Computed values

LaPd₄Cu in Cmmm, no. 65 | r2SCAN | electron occupation of the 5d subshell per lanthanum atom 1.9 | mean energy of the filled lanthanum 5d states measured from the Fermi level -2.85 eV | electron occupation of the 4f subshell per lanthanum atom 0.2 | mean energy of the filled lanthanum 4f states measured from the Fermi level -2.18 eV | electron occupation of the 4d subshell per palladium atom 9.4 | mean energy of the filled palladium 4d states measured from the Fermi level -2.67 eV